DFT results

| Compound | Symmetry | Functional | Theoretical smallest valence-to-conduction band gap at the same k-point [eV] |
|---|---|---|---|
| Zn5S3Se2 | R3m | Hartree-Fock | 9.341 |